First-principles data

At the r2SCAN+rVV10 level, InMe3 adsorbed on Ge(100)-(2×1), with one OH and one H on each dimer, and every OH on the same side of the row (coverage 0.78 per nm², intact) (remark: at best metastable, as a reacted form is lower in r2SCAN+rVV10) shows a Bader charge on the adsorbate (net, positive for electron loss) of -0.04 e and an adsorbate-induced shift of the vacuum level of 0.26 eV.

According to LAK + Landauer transport, substitutional Mg (Si site) at the (110) twin boundary of NiSi in the MnP structure (2.94 solute atoms per nm²) (remark: the same calculation in r2SCAN missed its lab check on pure metals' clean boundaries; may not be converged) has a solute contribution to the specific grain boundary resistance of 0.51 fΩ m², an AR of 1.69 fΩ m², an electron reflection coefficient R (mean) of 50.4 % and an areal Landauer conductance of 0.2973 ×10¹⁵ S/m².

According to RPBE//rev-vdW-DF2, CFO on the (211) surface of rhodium (remark: the same calculation in rev-vdW-DF2 missed its lab check) has a formation energy ΔE$_f$ with respect to gaseous H$_2$O, CH$_4$, HF and H$_2$ of 1.93 eV.

At the a mean-field microkinetic model on r2SCAN+rVV10//rev-vdW-DF2 (worse than guessing on published processes) level, thermal ALD of CuAl2 on Al-terminated θ-CuAl2(001) from [Cu(iPr-amd)]2, then Al(CH3)3 (doses: 10 Pa for 2 s then 100 Pa for 10 s, with 5 s purges, iPr-amd: N,N'-diisopropylacetamidinate) (remark: this model missed its lab check; the precursor already loosens a ligand as it lands; the model has no sink for the precursor's carbon, so any that stays limits growth; saturation is unsure, as dense layers rebuild the surface; the cycles deposit an excess of the co-reactant's metal, off the film's composition, with solid AlN favoured; the co-reactant alone keeps depositing its own metal) shows a net growth per cycle (GPC) of Al at 400 °C of 69 atoms/nm² and a net growth per cycle (GPC) of Cu at 400 °C of 0.16 atoms/nm².

At the PW6B95-D3(BJ)//ωB97X-D3(BJ) level, the gas-phase silylation reaction HfCl$_4$ + SiH$_2$Cl$_2$ → Hf(SiHCl$_2$)Cl$_3$ + HCl (remark: not checked against measurements; the saddle lies below the separated products) shows an enthalpy of activation at 298 K (singlet pathway, from separated reactants) of 180.2 kJ/mol.

At the r2SCAN with semicore states level, an In atom (bonded to 5 O at 2.09 to 2.17 Å) in amorphous phase of InGaZnO$_4$ (270 K/ps quench) (defect-free, quenched sample 5) (remark: such values missed their lab check, which had only other elements; a learned potential made the glass) shows a ¹¹⁵In quadrupole coupling C_Q (eQV_zz/h) of 263 MHz.

At the DFT-HSE06 level, Ir$_{i}$ in monoclinic hafnium oxide [P2$_1$/c, No. 14] (net spin 1 μB at charge 0 and 0 μB at charge -1, in a metastable form at charge 0) (remark: one charge is never the lowest (negative U); such values missed their lab check) shows a free-to-bound emission linewidth at 0 K (electron capture in charge state 0) of 0.52 eV.

At the binary-encounter-Bethe (BEB) theory on Hartree-Fock orbitals with an ωB97M-V threshold level, gaseous WO2(NH2) (name: amidodioxotungsten) (remark: not checked against measurements; Hartree-Fock's electronic state may differ from DFT's) shows an electron-impact ionisation rate coefficient for Maxwellian electrons at kT = 2 eV of 1.4e-16 m³/s, an electron-impact ionisation rate coefficient for Maxwellian electrons at kT = 3 eV of 1.3e-15 m³/s, an electron-impact ionisation rate coefficient for Maxwellian electrons at kT = 5 eV of 9.2e-15 m³/s and an electron-impact ionisation rate coefficient for Maxwellian electrons at kT = 10 eV of 5.3e-14 m³/s.

According to ωB97M-V//r2SCAN+rVV10, the etch step (*Ge)2(*SiH)SiH + HCl(g) → (*Ge)(*SiH)SiHCl + *GeH (HCl breaking the Si-Ge back bond; Ge in place of two of the site's Si neighbours) on Si(100)-(2×1):H with one H on each dimer atom (1.18 nm² cell) (remark: not checked against measurements) has a pre-reaction adsorption energy, negative for a bound state of -0.19 eV and a ΔE$_{rxn}$ (separated reactants → product) of -0.14 eV.

At the LC-ωPBE-D3(BJ)/SMD//B3LYP-D4 with no outer waters level, the aqueous conversion of [YF5(H2O)]²⁻ (octahedral, singlet) to [YF5(H2O)2]²⁻ (pentagonal bipyramidal, singlet) (balanced by liquid water) (remark: not checked against measurements) shows a ΔG° at 25 °C of 21.0 kJ/mol.

According to r2SCAN-D4//PBE0-D3(BJ), the gas-phase reaction MnCp(CO)2(PF3) → MnCp(CO)2 + PF3 (remark: this method missed its lab check; a ground state's spin is unsure) has a BDE at 298 K of 220.4 kJ/mol.

According to DFT (LDA), Sr-deficient SrHfO$_3$ perovskite (1 Sr vacancy and 2 H on interstitial sites per 8 f.u.) (lowest arrangement found, stress-free, space group Pm, pseudocubic axes a ≤ b ≤ c) (remark: the same calculation in PBEsol on the r2SCAN+rVV10 structure missed its lab check) has a clamped-ion permittivity ε$_∞$,a of 4.38, an electronic dielectric constant ε$_∞$ along b of 4.37 and a high-frequency relative permittivity parallel to the c axis of 4.22.

According to HSE06 on r2SCAN+rVV10 geometries, arsenic-doped 2H-MoS$_2$ (P63/mmc) at a doping concentration of 2.3×10²¹ cm⁻³ (6.25% of S sites) (bulk layered crystal, periodic array of neutral dopants, at the undoped r2SCAN+rVV10 lattice, no spin-orbit coupling) (remark: not checked against measurements) has a rigid-band E$_V$ − E$_F$ of the undoped host at the same hole density of 0.717 eV and a Fermi-level DOS of the undoped crystal in the rigid-band approximation (RBA) at the same hole density p of 9.9e+21 per eV per cm³.

According to DFT-r2SCAN, K$_{Al}$ in wurtzite aluminum nitride [P6$_3$mc, No. 186] (charge -2) has a K–N interatomic distance (3 closest N neighbours) of 2.35 Å, a spring constant along the K–N axis for each of the 3 nearest N atoms of 6.8 eV/Å², an interatomic distance r(K–N) to the 4th closest N atom of 2.41 Å and a k$_{stretch}$(K–N) for the 4th nearest N of 5.6 eV/Å².

At the PBE0-D3(BJ)//ωB97X-D3(BJ) level, the gas-phase electron-impact dissociative ionization ZnFBr + e⁻ → F⁺ + ZnBr + 2e⁻ (remark: not checked against measurements) shows a 0 K thermochemical threshold energy of 22.38 eV.

At the DFT-r2SCAN level, tetragonal (P42/nmc) ZrO2 with N on 6.25% of the anion sites and compensating vacancies on 3.12% of the O sites (stress-free, Zr32O58N4 cell) (remark: not checked against measurements) shows a smallest of the three pseudocubic lattice parameters of 5.093 Å, an intermediate pseudocubic lattice parameter of 5.105 Å and a longest pseudocubic lattice constant of 5.184 Å.

At the optB88-vdW//rev-vdW-DF2 level, the elementary step SiH$_2$CH$_3$* → SiHCH$_3$* + H* on the Ni-terminated (100) surface of δ-Ni$_2$Si (axes b < a < c) (remark: the same calculation in rev-vdW-DF2 missed its lab check; the top lies below the separated reactants or products) shows an activation barrier relative to the adsorbed reactant of 0.38 eV.

At the r2SCAN on r2SCAN+rVV10 geometries level, an F atom (bonded to W; one of 4 alike) of intact adsorbed WF6 on Mo(110)-(2×1)-O (θ = 1/2, 3-fold hollow sites) (coverage 0.89 per nm²) shows a ground-state QTAIM charge of F of -0.59 e, a QTAIM charge of F in the presence of the core hole, including the hole's charge of 0.03 e, a number of electrons gained by the adsorbate on core-hole formation from Bader analysis, which overestimates the charge transfer of 0.72 and a max–min spread in initial-state F 1s chemical shifts among like atoms of 0.31 eV.

At the DFT-r2SCAN level, the Ge$_{Si}$–C$_{N}$ center in β-silicon nitride [P6$_3$/m, No. 176] (charge +1, on the N site with 3 Si at 1.73 Å, atom: Ge with 3 N at 1.82 to 1.83 Å and 1 C at 1.95 Å, part of the defect) shows a Ge Bader charge q (ground state) of 2.02 e.

At the rev-vdW-DF2 on r2SCAN+rVV10 geometries level, one CH4 molecule in H$_{12}$Si$_{108}$ model of a-Si:H with 10% H (at one cell's lowest site, centred 2.51 Å from the nearest atom of the undisturbed glass, closest contact H to H 2.25 Å) (remark: not checked against measurements; a learned potential made the glass) shows an E(host + dissolved gas) − E(host) − E(free gas) of -0.17 eV.

According to r2SCAN+rVV10, the 180° domain wall on the (10$\bar{1}$0) plane in wurtzite CuI (the zigzag inversion boundary IDB*) (remark: not checked against measurements; small changes of the gap are unreliable) has a calculated bandgap (of a single domain, on the supercell's k-mesh) of 1.7 eV, a calculated bandgap (with the walls, on the supercell's k-mesh) of 1.7 eV, a ΔE$_v$ (relative to single domain) of -0.06 eV and a ΔE$_c$ relative to a single domain of -0.08 eV.

According to PBEsol + Boltzmann transport with a constant mean free path, Hf2PdSb3 [P-4m2] (r2SCAN structure) (remark: not checked against measurements) has a relative resistivity change in a transverse magnetic field (orbital effect, averaged over three axes, B times mean free path of 100 T nm) of 2.6 %, a relative resistivity change in a transverse magnetic field (orbital effect, averaged over three axes, B times mean free path of 1000 T nm) of 67 %, a longitudinal orbital MR ratio [ρ(B) − ρ(0)]/ρ(0) at Bℓ = 100 T nm, three-axis mean of 1.1 % and a longitudinal orbital MR ratio [ρ(B) − ρ(0)]/ρ(0) at Bℓ = 1000 T nm, three-axis mean of 12 %.

According to DFT-r2SCAN, an O atom (bonded to 3 In and 1 Zn; to 2 In and 1 Zn without the defect; 3.70 Å from the defect) at an O vacancy (charge +2; the missing O was bonded to 1 In, 1 Ga and 1 Zn; nearest metals Ga at 2.1 Å, Zn at 2.1 Å, In at 2.3 Å, In at 3.7 Å and In at 3.8 Å) in a-InGaZnO (In:Ga:Zn = 2:1:1) (remark: such values missed their lab check; a learned potential made the glass) has a ¹⁷O C_Q of 4.92 MHz and a quadrupolar asymmetry parameter η$_Q$ of 0.30.

At the PBE0-D3(BJ) level, gaseous SnMe3(NHEt) shows a dipole moment μ of 0.79 D, a HOMO energy level of -6.07 eV, a calculated HOMO–LUMO gap of 5.69 eV, a vibrational zero-point energy of 498.3 kJ/mol, an entropy at 298 K and standard pressure of 479 J/(mol K) and a harmonic vibrational frequency of the most intense IR band of 777 cm⁻¹.

According to r2SCAN with semicore states, an In atom (bonded to 5 O at 2.06 to 2.29 Å) in amorphous In-Ga oxide (In:Ga = 1:1) (defect-free, quenched sample 4) (remark: such values missed their lab check, which had only other elements; a learned potential made the glass) has a ¹¹⁵In quadrupole coupling C_Q (eQV_zz/h) of -257 MHz.

According to PBE0-D3(BJ)//ωB97X-D3(BJ), the gas-phase ion-pair formation e⁻ + SiBr(NMe2) → SiBr⁺ + NMe2⁻ + e⁻ (remark: not checked against measurements) has a 0 K thermochemical threshold energy of 10.84 eV.

According to HSE06 on r2SCAN geometries, an O atom (neighbours Zn at 1.90 Å (which has 3 O), Zn at 1.93 Å (3 O), Zn at 1.99 Å (4 O), Zn at 2.08 Å (4 O); H at 2.29 Å; 1.85 Å from the defect) at an O vacancy holding one H (charge 0; as H on metal; the missing O was bonded to 1 Ga and 3 Zn; nearest metals Zn at 1.6 Å, Zn at 1.7 Å, Zn at 1.8 Å, Zn at 3.5 Å and Zn at 3.5 Å) in a-InGaZnO (In:Ga:Zn = 1:3:6) (remark: not checked against measurements; a learned potential made the glass; this form is never the stable one in HSE06) has a ¹⁷O a$_{iso}$ of -43.6 MHz, a ¹⁷O hyperfine coupling A$_{xx}$ (smallest-magnitude principal value) of -23.6 MHz, a ¹⁷O hyperfine principal value (intermediate in magnitude) of -23.9 MHz and a ¹⁷O hyperfine tensor eigenvalue of greatest magnitude of -83.2 MHz.

According to RPBE, diffusion of the W self-interstitial along the (114)[1-10] symmetric tilt grain boundary in C11b WSi2 (remark: not checked against measurements; a path might leave an antisite behind) has a migration energy along [1$\bar{1}$0] of 2.12 eV, a migration energy along [22$\bar{1}$] of 2.34 eV, a minimum migration barrier over directions, relative to the bulk value of 0.57 eV and a migration barrier in the easiest direction minus the bulk's, plus the segregation energy of -4.95 eV.

At the LAK on r2SCAN geometries level, an O atom (bonded to 1 In and 3 Zn; 3.93 Å from the defect) at an O vacancy (charge +2; the missing O was bonded to 3 In and 2 Zn; nearest metals Zn at 2.2 Å, In at 2.4 Å, In at 2.4 Å, Zn at 2.4 Å and In at 2.6 Å) in amorphous oxide of In and Zn in the atomic ratio 1:2 (remark: such values missed their lab check; a learned potential made the glass) shows a ¹⁷O C_Q of 1.92 MHz.

At the rev-vdW-DF2//r2SCAN+rVV10 level, the removal of one surface atom as SiBr4(g) on initially bare Si0.5Ge0.5(100), with buckled dimers (p(2×2)), after adsorbing 9.8 Br per nm² (1.23 nm² cell) (remark: not checked against measurements; a rebuilt layer, which a real surface needn't reach; an upper bound; one random arrangement of the alloy) shows a minimum removal energy over the sites sampled, any ligands coming from the surface of 0.46 eV.

At the PBE0-D3(BJ)/SMD//B3LYP-D4 level, Ga–P hydrolysis (cluster: Ga(OH)$_2$(H$_2$O)-PH$_2$, model for: GaP, reagent and solvent: water) (6 further explicit waters, in pure water, hydrolysis) (remark: this method missed its lab check; in ωB97M-V/SMD it lies below a neighboring minimum, so is no barrier from that side; includes the metal's uptake of water; the metal may hold too few waters) shows a ΔG$_{TS2}$ relative to the free reactants (Ga-P breaking, T = 25 °C) of 6.5 kJ/mol.

According to BEEF-vdW on rev-vdW-DF2 geometries, an ordered monolayer of the sulfonic acid C10H5F17O3S (R-SO3H → RSO3* + ½ H2, R = 1H,1H,2H,2H-perfluorodecyl) on unmodified tungsten (110) (remark: this kind of calculation missed its lab check) has a grafting density giving the lowest per-molecule energy (of 2.36, 2.83 and 3.54) of 2.83 molecules/nm².